a-TiO$_{2}$ with an OH site density of 4.1 sites/nm², Mo(CO)6 adsorbed, 1.46 nm² cell, gas at 10 Pa
functional: transition-state theory on ωB97M-V//r2SCAN+rVV10
remark: not checked against measurements; one patch of a glass that a learned potential made
log10 of the equilibrium site occupancy (fraction of sites) by the intact molecule at 250 °C, neglecting reactions: -6.6

gaseous BCl2(dmp)⁺, doublet, cation of: dichloro(3-dimethylaminopropyl)borane
functional: ωB97X-D3(BJ)
zero-point vibrational energy (ZPVE): 4.837 eV

solid Si4O4Cl8 (SMILES Cl[Si]1(Cl)O[Si](Cl)(Cl)O[Si](Cl)(Cl)O[Si](Cl)(Cl)O1), molecular crystal, space group P-1, 1 formula unit per primitive cell
functional: rev-vdW-DF2
mean bond length ⟨d(Si–Cl)⟩: 2.030 Å
mean bond length ⟨d(Si–O)⟩: 1.623 Å
closest intermolecular Cl···Si contact: 3.91 Å
nearest Cl–Cl distance between neighbouring molecules: 3.55 Å
closest intermolecular Cl···O contact: 3.53 Å

surface reaction cyclo[C(CH$_{2}$CH$_{3}$)(O)CHCHCHCH](ads) → EtCp(ads) + O(ads) on Mo(110)
functional: rev-vdW-DF2
C-O separation at the saddle point for the dissociating bond: 1.80 Å
transition-state imaginary-mode wavenumber with immobile slab atoms, sign dropped: 396 cm⁻¹
q$_{ads}$(TS), net Bader charge: -1.66 e
change in forward activation energy on including zero-point energy: -0.05 eV

the gas-phase reaction Bi(NiPr2)3 → Bi(NiPr2)2 + NiPr2
functional: PBE0-D3(BJ)
length of the Bi-N bond to the dissociating ligand before dissociation: 2.154 Å
Wiberg-Mayer bond order to the leaving group (total): 0.81
relaxed stretching force constant of the bond being broken: 205 N/m
Σq_Bader over the atoms of the leaving ligand, reactant state: -0.50 e
vertical electronic dissociation energy (unrelaxed fragments): 208 kJ mol⁻¹

thermal ALD Rh on Rh(111), pulse sequence Rh(C5H5)(CO)2 → N$_{2}$O, doses: 10 Pa for 2 s then 100 Pa for 10 s, with 5 s purges
functional: a mean-field microkinetic model on optB88-vdW//rev-vdW-DF2 (worse than guessing on published processes)
remark: this model missed its lab check; the model has no sink for the precursor's carbon, so any that stays limits growth; no growth of Rh, with solid C favoured; that may be false, as this functional puts deposition too far uphill
net areal density of Rh atoms added per cycle at 100 °C: 0.00 atoms/nm²

the reaction CH3C* → CH2C* + H* on Al/Co-terminated CoAl(110)
functional: RPBE//rev-vdW-DF2
remark: not checked against measurements
reaction energy for separately adsorbed reactants and products: -0.02 eV

a-Ga-Zn-O (cation ratio Ga:Zn = 1:1), O atom (neighbours Ga at 1.85 Å (which has 4 O), Ga at 1.86 Å (4 O), Ga at 1.88 Å (4 O); H at 2.22 Å; 2.22 Å from the defect) at interstitial H (charge 0; as H on metal; nearest metals Zn at 1.8 Å, Ga at 2.6 Å, Ga at 2.7 Å, Ga at 2.8 Å and Ga at 2.9 Å)
functional: r²SCAN
remark: a learned potential made the glass; this form is never the stable one in HSE06
¹⁷O a$_{iso}$: -30.7 MHz
¹⁷O hyperfine tensor eigenvalue closest to zero: -18.8 MHz
¹⁷O hyperfine coupling A$_{yy}$ (intermediate-magnitude principal value): -18.9 MHz
oxygen-17 principal hyperfine parameter A of largest magnitude: -54.3 MHz

the reactant complex of the gas-phase ligand exchange PtF6 + BH3 → PtHF5 + BH2F, triplet
functional: ωB97X-D3(BJ)
d(B–F) for the bond formed by the reaction: 1.41 Å
Mayer bond order (MBO) of the B–F bond created during the reaction: 0.81

gas-phase reaction SiH2(NMe2)2 + H2O → SiH(NMe2)2(OH) + H2
functional: CCSD(T)//PBE0-D3(BJ)
remark: not checked against measurements; the barrier from the reactants' complex may be much higher
apparent enthalpy barrier of the single step at 298 K, relative to infinitely separated reactants: 124.2 kJ mol⁻¹

Si–N bond cleavage in the silicon nitride cluster model Si(NHSiH$_{3}$)$_{3}$-NH$_{2}$ by HF with acetic acid in aqueous solution, 3 further explicit waters, etchant at 1 mol/L, its parts already together, associative path
functional: B3LYP-D4/C-PCM
remark: this method missed its lab check; ωB97M-V's Si-N barriers are far below those from measured etch rates
Gibbs free energy at 25 °C of the upper point relative to the lower point (points taken from the ωB97M-V barrier): 22.9 kJ mol⁻¹

polar dissociation of an isolated PtH$_{2}$ molecule to PtH⁺ and H⁻ by electron impact
functional: CCSD(T)//ωB97X-D3(BJ)
remark: not checked against measurements
E$_{th}$ (thermochemical, 0 K): 11.79 eV

amorphous InGaZnO4 of low density (5.24 g/cm³), In atom (with a share of the trapped electrons; neighbours O at 2.07, 2.13 and 2.21 Å; nearest metal In at 2.84 Å; 1.78 Å from the defect) at an O vacancy holding one H (charge -1; as H on metal; the missing O was bonded to 2 In and 1 Zn; nearest metals In at 1.6 Å, In at 1.8 Å, Zn at 2.2 Å, Zn at 2.6 Å and In at 3.4 Å)
functional: LAK ΔSCF on r2SCAN geometries
remark: not checked against measurements; a learned potential made the glass; metals trap two of the electrons, and in HSE06 such forms are almost never as stable as charge +1; without the cell's charged background, about 0.2 eV higher per unit of positive charge
ΔBE(In 3d) relative to the In mean in the defect-free film: -0.15 eV

the gas-phase dissociation GeH3(iPr) → GeH2(iPr) + H
functional: ωB97M-V//ωB97X-D3(BJ)
remark: not checked against measurements
D_0: 3.56 eV

Si$_{4}$O$_{5}$N$_{2}$ on Si(001), Si dangling bond (backed by three Si, a model of the Pb1 centre) with P in place of the Si near the interface, 1.1 Å into the Si from interface 2
functional: HSE06
remark: one site in one model; one charge is only metastable; this method missed its lab check
ε(+2/+1) − E$_{VBM}$, Si: -0.45 eV
ε(+2/0) − E$_{VBM}$, Si: -0.76 eV
ε(+1/0) − E$_{VBM}$, Si: -1.08 eV

D022 Al3Nb (I4/mmm), (101) top surface, current along [010], single crystal with fully diffuse surfaces, D022 structure
functional: r2SCAN + a Boltzmann size-effect model
remark: not checked against measurements; its bulk resistivity comes from a calculation that missed its lab check
electrical resistivity as a 5 nm thin film at 295 K: 105 micro-ohm cm
electrical resistivity as a 10 nm thin film at 295 K: 69.6 micro-ohm cm
electrical resistivity as a 20 nm thin film at 295 K: 48.8 micro-ohm cm

the gas-phase ion-pair formation e⁻ + VO2Br → VOBr⁺ + O⁻ + e⁻
functional: B2GP-PLYP-D3(BJ)//ωB97X-D3(BJ)
remark: not checked against measurements
E$_{th}$ (thermochemical, 0 K): 13.17 eV

m-HfO$_{2}$($\bar{1}$11) (clean), reaction ZrCl4 → ZrCl3* + Cl* (dissociative adsorption), 1.31 nm² cell
functional: transition-state theory on r2SCAN+rVV10
remark: this method missed its lab check on barriers
base-10 logarithm of the rate constant (s⁻¹) at 100 °C, with the adsorbed state as the initial state: 6.5
base-10 logarithm of the rate constant (s⁻¹) at 200 °C, with the adsorbed state as the initial state: 7.8
base-10 logarithm of the rate constant (s⁻¹) at 300 °C, with the adsorbed state as the initial state: 8.7
base-10 logarithm of the rate constant (s⁻¹) at 400 °C, with the adsorbed state as the initial state: 9.3

reaction MoHF$_{2}$(g) → MoF$_{2}$(g) + H(g)
functional: r2SCAN-D4//ωB97X-D3(BJ)
remark: not checked against measurements
D_0: 2.65 eV

loss of H⁺ and H$_{2}$O from [Al(OH)(H$_{2}$O)$_{5}$]²⁺ to give [Al(OH)$_{2}$(H$_{2}$O)$_{3}$]⁺ in aqueous solution
functional: ωB97M-V/C-PCM//B3LYP-D4 with no outer waters and a literature proton hydration energy
remark: the same calculation in ωB97M-V/SMD missed its lab check
−log K$_{a}$ at 25 °C: -3.5

CsCl-type LiAg
functional: LAK
remark: not checked against measurements
specific Sharvin conductance, (001) plane: 0.787 ×10¹⁵ S/m²
specific Sharvin conductance, (110) plane: 0.760 ×10¹⁵ S/m²
specific Sharvin conductance, (111) plane: 0.822 ×10¹⁵ S/m²
orientation-averaged ballistic conductance per unit area: 0.788 ×10¹⁵ S/m²

an isolated pair of neutral Zn and Mo atoms, lowest electronic state found, relative to the separate atoms
functional: scalar-relativistic Hartree-Fock
remark: not checked against measurements
pair potential V(r) at r = 1.3 Å: 41.56 eV
pair potential V(r) at r = 1.4 Å: 29.13 eV
pair potential V(r) at r = 1.5 Å: 20.19 eV
pair potential V(r) at r = 1.6 Å: 14.16 eV
pair potential V(r) at r = 1.8 Å: 7.108 eV
pair potential V(r) at r = 2 Å: 3.580 eV

diamond cubic Si (Fd-3m), interstitial Pt, in its lowest form at each charge
functional: HSE06
algebraically smallest eigenvalue of P$_{ij}$, the elastic dipole tensor, in the +1 charge state with E$_{F}$ at the valence-band edge (positive if the crystal expands): 6.5 eV
intermediate principal value of the elastic dipole tensor (positive = expansive) for charge state +1, Fermi level at the VBM: 9.1 eV
maximum principal elastic dipole, charge +1, E$_{F}$ − E$_{VBM}$ = 0 (positive for expansion): 11.5 eV

PH* + * → H* + P* on Si-terminated tetragonal MoSi$_{2}$(112), with * a surface site
functional: r2SCAN+rVV10//rev-vdW-DF2
remark: not checked against measurements; the surface itself rearranges
reaction energy for separately adsorbed reactants and products: -0.86 eV

zincite (zinc oxide), Vac$_{Zn}$–Si$_{Zn}$, charge +1, spin 1/2, about C1 symmetry, nucleus: O with 4 Zn at 1.97 to 1.98 Å, 3.01 Å from the atom with the most spin
functional: HSE06
¹⁷O A-tensor eigenvalue of smallest magnitude: 1.28 MHz
principal component of A(¹⁷O) with the second-largest magnitude: 1.36 MHz
oxygen-17 hyperfine interaction tensor eigenvalue farthest from zero: -14.1 MHz
core-polarization contribution to the ¹⁷O isotropic hyperfine coupling constant: 4.24 MHz

reaction [Ni(H$_{2}$O)$_{6}$]²⁺ + CH$_{4}$N$_{2}$S ⇌ [Ni(CH$_{4}$N$_{2}$S)(H$_{2}$O)$_{5}$]²⁺ + H$_{2}$O in aqueous solution, ligand, in any protonation state: thiourea
functional: PBE0-D3(BJ)/SMD//B3LYP-D4 with 12 explicit outer waters
remark: the same calculation in ωB97M-V/SMD missed its lab check; the method's mean absolute error on like measurements is 2.2 log units; a structure keeps a stray imaginary mode
log10 of the stability constant at 25 °C: 2.8

stack of 5 WS$_{2}$ monolayers arranged as AbA CaC AcA CaC AbA, sites lettered from the bottom, anions in capitals
functional: HSE06 on r2SCAN+rVV10 geometries
remark: not checked against measurements
VBM at Γ relative to the vacuum level above: -5.576 eV
projected weight of the highest-energy valence band state on layer 1 from the bottom: 7 %
projected weight of the highest-energy valence band state on layer 2 from the bottom: 26 %
projected weight of the highest-energy valence band state on layer 3 from the bottom: 34 %
projected weight of the highest-energy valence band state on layer 4 from the bottom: 26 %
projected weight of the highest-energy valence band state on layer 5 from the bottom: 7 %

cubic silicon carbide (#216), in tension along [111], other stresses relaxed
functional: RPBE
remark: not checked against measurements
nominal tensile strain at the stress maximum: 15 %

the third transition state in the aqueous cleavage of the Si-Si bond of Si(SiH3)2(OH)-SiH3 (a cluster model of silicon) by HF2⁻, 4 further explicit waters, etchant at 1 mol/L, associative path; at this point: 2 H transfers
functional: ωB97M-V/SMD//B3LYP-D4
charge of the central Si in Knizia's intrinsic atomic orbital scheme: 1.10 e
charge of the departing Si atom in the intrinsic atomic orbital basis: -0.08 e

clean MgO(100) surface, F atom (bonded to C, and to Mg of the surface; one of 2 alike) of intact adsorbed CF2, coverage 0.71 per nm²
functional: r2SCAN ΔSCF on r2SCAN+rVV10 geometries
remark: not checked against measurements; at best metastable, as a reacted form is lower
E$_{B}$(F 1s) − E$_{B}$(F 1s, F bonded to C in CF$_{2}$ gas): -4.92 eV
F 1s XPS shift due to initial-state effects, relative to C-bound F in CF$_{2}$ vapor: -2.90 eV
final-state term of ΔBE(F 1s) vs. gas-phase CF$_{2}$ (reference F bonded to C): -2.02 eV

amorphous In-Ga oxide (In:Ga = 3:1), O atom (bonded to 3 In at 2.02 to 2.21 Å), defect-free, quenched sample 1
functional: r2SCAN with semicore states
remark: such values missed their lab check; a learned potential made the glass
electric quadrupole coupling constant C_Q of the O-17 nucleus: 5.09 MHz

Al(100) + 25.1 H/nm² (adsorbed on the bare surface), reaction 1/2 H2(g) → H(surface), 1.27 nm² cell
functional: RPBE//r2SCAN+rVV10
remark: r2SCAN+rVV10 missed its lab check; a rebuilt layer, which a real surface needn't reach
integral reaction energy at this coverage, averaged from zero coverage: 0.15 eV
avg. reaction energy, initial coverage 18.9 nm⁻², final coverage as stated: 0.14 eV